DFT results

| Crystal | Symmetry | Theory | ΔE<sub>f</sub> [eV atom⁻¹] |
|---|---|---|---|
| CaP<sub>2</sub>Zn<sub>2</sub> | P-3m1 | DFT (LDA) | -0.75 |